HSE06-D3(BJ)//r2SCAN+rVV10 with a ωB97M-V cluster correction gives the reaction AsH3(g) + Cl* → AsH2* + HCl(g) (exchange with a surface group; the two bonds swap partners) at a surface Si atom on Si(111) covered with adsorbed chlorine (periodic cell with a 1.15 nm² cross section) (remark: not checked against measurements) a transition-state energy above the adsorbed reactants of 2.61 eV, a saddle-point energy relative to the reactant asymptote of 2.43 eV, a transition-state energy relative to the adsorbed products of 2.29 eV and an overall barrier for reaction and desorption, taken as the largest uphill energy difference from any earlier to any later state of 2.61 eV. harmonic transition-state theory on RPBE//rev-vdW-DF2 predicts that AlHBr* dissociation to AlBr* + H* at the (110) surface of tungsten has a log₁₀ of the forward rate constant kf (s⁻¹) at 200 °C of 6.2, a log₁₀ of the forward rate constant kf (s⁻¹) at 300 °C of 7.4, a log₁₀ of the forward rate constant kf (s⁻¹) at 400 °C of 8.3 and a 300 °C reverse rate constant per site at unit coverages, log10(k/s⁻¹) of 6.0. LAK on r2SCAN geometries predicts that an O atom (bonded to 3 In and 1 Zn; 3.87 Å from the defect) at an O vacancy holding two H (charge +2; as one H on metal and a hydroxyl; the missing O was bonded to 1 In, 1 Ga and 2 Zn; nearest metals In at 1.8 Å, Zn at 2.0 Å, Zn at 2.2 Å, Ga at 2.4 Å and Zn at 3.6 Å) in amorphous oxide with a metal composition of In:Ga:Zn = 2:1:1 (remark: such values missed their lab check; a learned potential made the glass) has a ¹⁷O quadrupolar coupling constant C_Q of -3.23 MHz. r2SCAN on r2SCAN+rVV10 geometries predicts that one Ne atom in fluorosilicate glass (SiOF) with 7% F (modelled as Si36F8O68) (at one cell's lowest site, centred 3.12 Å from the nearest atom of the undisturbed glass, closest contact Ne to F 3.14 Å) (remark: not checked against measurements; the glass is a bond-switching model) has a ΔE_sol (free gas → dissolved state, negative if exothermic) of -0.07 eV. r²SCAN gives a substrate-free layer, 0.42 nm thick, parallel to the (0001) plane of VSi₂ (P6₂22) (2-layer slab) (remark: this method missed its lab check on elements' work functions; magnetic here, unlike the bulk, perhaps spuriously) a Φ of 4.22 eV. ωB97M-V//ωB97X-D3(BJ) gives gaseous GeCl2(NH3) (name: amminedichlorogermanium) a weight of Ge-centered 4p orbitals in the fragmented anion's excess-electron orbital of 86 %, a weight of Cl-centered 3p orbitals in the fragmented anion's excess-electron orbital of 11 % and an RMS radius of the excess-electron orbital in the fragmented anion of 1.9 Å. CCSD(T)//ωB97X-D3(BJ) predicts that the gas-phase dissociative electron attachment e⁻ + NiPr2 → NiPr + iPr⁻ (parent molecule: diisopropylaminyl radical) (remark: not checked against measurements) has a 0 K thermochemical threshold energy of 3.34 eV. RPBE//rev-vdW-DF2 predicts that NH₂* on Ru(0001) at an EtCp precoverage of 1.3 nm⁻² (simulation cell of 1.59 nm² in the surface plane) (remark: the same calculation in rev-vdW-DF2 missed its lab check on clean surfaces; the clean surface's cell may differ in width) has a change in adsorbate binding energy from the clean surface (positive = weakened, negative = strengthened) of -0.11 eV. harmonic transition-state theory on r2SCAN+rVV10//rev-vdW-DF2 predicts that cyclo[C(CCH₂)CHCH(O)CHCHCH]* + O* → cyclo[C(CCH)CHCH(O)CHCHCH]* + OH* on Mo(111) (remark: the same calculation in rev-vdW-DF2 missed its lab check on barriers) has a log10(kf/s⁻¹) at 200 °C, per site at unit coverages of 4.8, a log10(kf/s⁻¹) at 300 °C, per site at unit coverages of 6.3, a log10(kf/s⁻¹) at 400 °C, per site at unit coverages of 7.3 and a 300 °C reverse rate constant per site at unit coverages, log10(k/s⁻¹) of 7.2. LDA gives tetragonal (P42/nmc) HfO2 with Sn on 6.25% of the cation sites (clamped to the polar phase's (111) plane at 0% biaxial strain, in its own lowest orientation, one quasi-random Hf30Sn2O64 cell) (remark: the same calculation in r2SCAN+rVV10 missed its lab check) a mean static dielectric constant at fixed strain of 59.3, a static εzz at fixed strain, z along the film normal and the fourfold axis at about 55° to z of 65.0, a smallest principal static relative permittivity, strain-clamped of 18.4, a second-largest principal static permittivity at constant strain of 70.9 and a highest principal component of the static clamped-strain permittivity of 88.6. HISS gives O-vacancy defect near the interface of an amorphous HfO₂ film on amorphous InGaZn₄O₇ (a-InGaZn₄O₇ side, 2.7 Å from interface 1, local coordination 1 Ga + 3 Zn, Fermi level at the valence band maximum of a-InGaZn₄O₇, O₂ molecule reference) (remark: one site in one model; not checked against measurements) a formation energy for a defect charge of +1 of 1.62 eV and a formation energy for a defect charge of 0 of 4.38 eV. HSE06 gives Zr₄CuP (P4/mcc) (r2SCAN-optimized geometry) a ρλ along the a axis at constant λ of 22.6 ×10⁻¹⁶ Ω m², a (ρ₀λ)_c, constant mean free path of 13.3 ×10⁻¹⁶ Ω m² and a ρλ (constant λ, from direction-averaged σ) of 18.3 ×10⁻¹⁶ Ω m².